First-principles data

wurtzite aluminum nitride, P atom occupying a N lattice site, M_tot = 0 μ_B at q = +2, M_tot = 1 μ_B at q = +1, metastable state at q = +2
functional: HISS
remark: a lower electronic state was found; one vibration describes it poorly; such values missed their lab check
Huang Rhys factor (charge +2, from the geometry of charge +1): 25
effective phonon energy (charge +2, along the +2/+1 configuration coordinate): 49 meV
Huang Rhys factor (charge +1, from the geometry of charge +2): 59
effective phonon energy (charge +1, along the +2/+1 configuration coordinate): 57 meV
emission width at 0 K (electron capture at charge +2): 0.56 eV

molybdenum phosphide (MoP) (P-6m2, #187), O interstitial, most favorable position, O surrounded by 3 Mo and 6 P atoms
functional: r2SCAN
vibrational energy ħω of O in the fixed host (lowest of three modes): 37 meV
vibrational energy ħω of O in the fixed host (middle of three modes): 76 meV
vibrational energy ħω of O in the fixed host (highest of three modes): 76 meV

non-crystalline In–Ga–Zn oxide with [In]:[Ga]:[Zn] = 1:2:1, O atom (neighbours Ga at 1.81 Å (which has 4 O), Ga at 1.86 Å (4 O), In at 2.21 Å (4 O); 2.58 Å from the defect) at an O vacancy holding two H (charge 0; as two H on metals; the missing O was bonded to 1 In, 1 Ga and 1 Zn; nearest metals Zn at 1.8 Å, Ga at 2.1 Å, In at 2.6 Å, Ga at 3.1 Å and Ga at 3.2 Å)
functional: LAK ΔSCF on r²SCAN geometries
remark: not checked against measurements; a learned potential made the glass
core-level O 1s binding-energy shift (relative to its element's mean in the defect-free film): 0.08 eV

non-crystalline In–Ga–Zn oxide with [In]:[Ga]:[Zn] = 1:1:4, O atom (bonded to 2 In and 2 Zn; 2.64 Å from the defect) at interstitial H (charge -1; as H on metal; nearest metals Zn at 1.7 Å, In at 2.0 Å, Zn at 2.8 Å, In at 3.3 Å and Zn at 3.4 Å)
functional: r2SCAN
remark: not checked against measurements; a learned potential made the glass; usually not the lowest form at this charge; without the cell's charged background, about 0.2 eV higher per unit of positive charge; with the core hole its sign may differ
initial-state O 1s binding-energy shift (relative to its element's mean in the defect-free film): -0.25 eV
initial-state O 1s binding-energy shift (relative to the same atom without the defect): -0.27 eV

reaction Si3H8* + F* → SiH3SiH2SiH2* + HF* on Ru/Si-terminated CsCl-type RuSi(110) precovered with 12.3 F per nm², surface cell area 0.97 nm²
functional: r²SCAN+rVV10//rev-vdW-DF2
remark: the same calculation in rev-vdW-DF2 missed its lab check on clean surfaces' barriers; the surface itself rearranges; the layer rearranges into a lower form than its reference; an adsorbed state may be short-lived; it may split as it lands; the layer has a lower arrangement that the search missed; the barrier may be too high, as the path starts above the reactants' lowest state; may include a further rebuilding of the surface
activation barrier from the separately adsorbed reactants: 1.00 eV

a single Sn adatom on Os(0001)
functional: transition-state theory on r²SCAN+rVV10
remark: this method missed its lab check on barriers
rate per path of hopping in the easiest direction (25 °C): 6e+09 s⁻¹
rate per path of hopping in the easiest direction (100 °C): 1.8e+10 s⁻¹
rate per path of hopping in the easiest direction (250 °C): 6.3e+10 s⁻¹

XeF2 adsorbed on a bare In0.5Ga0.5As(110) slab, molecular adsorbate, areal density 0.69 nm⁻²
functional: HSE06-D3//r²SCAN+rVV10
remark: the same calculation in r2SCAN+rVV10 missed its lab check; the alloy is an ordered stand-in; at best metastable, as a reacted form is lower in r2SCAN+rVV10
adsorption energy (negative if bound): -0.61 eV

substitutional Nb at the Ir site 0.3 Å below the Al/Ir-terminated IrAl(110) surface
functional: r²SCAN+rVV10 on rescaled rev-vdW-DF2 geometries
remark: the same calculation in rev-vdW-DF2 missed its lab check on pure metals
substitution energy (Nb taken from solid Nb, Ir returned to solid Ir): 1.27 eV
segregation energy (from the like site 4.4 Å deep, negative if this site is favored): -1.72 eV

Ni6 adsorbed on clean wurtzite ZnO(10-10), lowest-energy structure found, unreacted with the surface
functional: rev-vdW-DF2
remark: the same calculation in r2SCAN+rVV10 missed its lab check; the intact adatom is only metastable
binding energy per atom against isolated adatoms (positive if bound): 0.97 eV
energy to detach one atom as an isolated adatom: 1.17 eV

cubic diamond (carbon), Sn–vacancy pair, charge +1, spin 1/2, about C2h symmetry, nucleus: Sn with 6 C at 2.09 to 2.10 Å, part of the defect, 2.09 Å from the atom with the most spin
functional: r²SCAN on HSE06 geometries
remark: the isotropic part lacks core polarization
isotropic ¹¹⁹Sn hyperfine coupling a: 1168 MHz
axial ¹¹⁹Sn hyperfine coupling b (A∥ = a + 2b): -14.1 MHz

the reaction Si3H8* → SiH3SiH2* + SiH3* on Si-terminated NiSi2(111) precovered with 5.2 CH2CHCH2 per nm², 1.15 nm² cell
functional: rev-vdW-DF2
remark: this method missed its lab check on clean surfaces' barriers; the surface itself rearranges; the layer rearranges into a higher form than its reference, and a lower one may exist; the layer has a lower arrangement that the search missed; the search may have missed a lower arrangement of the layer; no saddle, and the path may rise further
energy of the proposed path's top above the separately adsorbed products: 2.62 eV

gaseous OsMe4, name: tetramethylosmium
functional: binary-encounter-Bethe (BEB) theory on G0W0 levels//ωB97X-D3(BJ)
remark: not checked against measurements
total electron-impact ionization cross section at 8 eV: 0.322 Å²
total electron-impact ionization cross section at 10 eV: 1.16 Å²
total electron-impact ionization cross section at 12 eV: 2.31 Å²
total electron-impact ionization cross section at 15 eV: 4.96 Å²
total electron-impact ionization cross section at 20 eV: 10.1 Å²
total electron-impact ionization cross section at 30 eV: 16.6 Å²

bare GaSb(110), etch step NF3(g) → F (on 1 Ga) + NF2 (on 1 Sb) (NF3 breaking its N-F bond), 1.58 nm² cell
functional: r²SCAN+rVV10
remark: its k-points omit Γ, so the gap may be too wide
highest occupied level of the slab (before the step, relative to vacuum): -5.12 eV
lowest unoccupied level of the slab (before the step, relative to vacuum): -3.79 eV

O vacancy in the vicinity of the a-Al2O3/a-ZrO2 interface, z = 0.1 Å into a-Al2O3 (z = 0 at interface 1), bonding neighbors: 2 Al, 1 Zr
functional: HISS
remark: one site in one model; shallow levels aren't counted; includes a wider rearrangement of the stack; a lower structure may be missing
stable charge with the Fermi level at the VBM of amorphous ZrO2: 2 e
stable charge with the Fermi level at the CBM of amorphous ZrO2: -1 e

beta-Ga2O3 (C2/m), Se on O's site, charge +1, spin 1/2, on the O site with 3 Ga at a mean 1.91 Å, about C1 symmetry, nucleus: Ga with 3 O at 1.81 to 1.83 Å and 1 Se at 2.32 Å, 2.32 Å from the atom with the most spin
functional: PBEsol on HSE06 geometries
remark: this charge is never the stable one; the isotropic part lacks core polarization
isotropic ⁶⁹Ga hyperfine coupling a: -32.8 MHz
axial ⁶⁹Ga hyperfine coupling b (A∥ = a + 2b): -0.97 MHz

β-silicon nitride, Ta interstitial, M_tot = 1 μ_B at q = 0, M_tot = 0 μ_B at q = -1, metastable state at q = -1
functional: HSE06
remark: one charge is never the lowest (negative U); such values missed their lab check
emission width at 0 K (hole capture at charge -1): 0.50 eV